Simulation summary

We ran rev-vdW-DF2 on RuCp2 adsorbed on Ru(0001), with a quarter layer of O in hcp hollows (2×2) (coverage 0.99 per nm², intact) and found that its shortest bond from adsorbate C to surface Ru is 2.38 Å.